DFT results

Calculations on ordered InP₀.₅As₀.₅ [#122] with PBEsol (remark: doubtful: the gap is so narrow that the bands may be crossed or inverted) yield a calculated direct gap Eg,dir of 0.112 eV.
With PBEsol, we obtain for a 2D slab of SnGeSeTe [#26] (2-layer stack) (remark: doubtful) an ionization energy of 4.33 eV.
Calculations on Fe substituting for V in Ti3V2Ge3 [P63/mcm] (1 in 8) with PBE yield a substitutional energy of 0.72 eV.
Calculations on the (110) surface plane of chalcopyrite CuAlS₂ [#122] (film 5.6 angstroms in thickness) with PBEsol yield a calculated band gap of 1.01 eV. In the lab, bulk CuAlS2 (I-42d) shows a band gap of 3.45 eV.
Calculations on the (112̄0) surface plane of Na₃Ag₂Cl₅ [#166] (film 8.1 angstroms in thickness) with PBE yield a conduction band minimum below the vacuum level of 3.04 eV.
With PBE, we obtain for a neutral vacancy on the N sublattice (site 1 of 2) in β-Si₃N₄ (42-atom supercell, Si-rich conditions) (remark: doubtful: it includes the strain energy of another functional's geometry) a defect formation energy of 3.62 eV.
With PBEsol, we obtain for the (101̄0) surface plane of Sc₂InAl₃N₆ [#157] (film 9.8 angstroms in thickness) a nearest-neighbor distance averaged over all atoms of 1.916 Å, a geometric slab thickness excluding atomic radii of 8.533 Å and a shortest interatomic contact of 1.819 Å.
Calculations on GeSb2Se2Te2 [R3m] with LDA (remark: without LO-TO splitting) yield a maximum zone-center phonon frequency (no LO-TO splitting) of 196 cm⁻¹.
With PBEsol, we obtain for the (001) surface of LuTaO4 [P2/c] (7.9 Å film) (remark: doubtful: it includes the strain energy of another functional's geometry) a γ_surf of 1.54 J/m^2.
Calculations on the (001) surface of PbI2 [P42/mnm] (11.8 Å film) with HSE06@PBE yield a calculated band gap of 2.46 eV. In experiments on bulk PbI2 (hexagonal, P-3m1), the band gap is 2.32 eV (298 K).
With PBE, we obtain for a neutral In vacancy in GaInAsSb [R3m] (28-atom cell) a calculated energy gap between occupied and unoccupied states of 0.000 eV.
Calculations on the (001) surface plane of stishovite (SiO₂) [#136] (film 8.0 angstroms in thickness) with LDA yield a conduction band minimum below the vacuum level of 4.28 eV. In experiments on SiO2 (phase not stated), the electron affinity is 0.9 eV.